Formula  Symmetry  Functional  Permittivity at 633 nm (ε1)  Permittivity at 633 nm (ε2)
NbGe2  Fddd  r²SCAN  9.9  29
La4PSeTe2  No. 10  r²SCAN+rVV10  2.6  2.0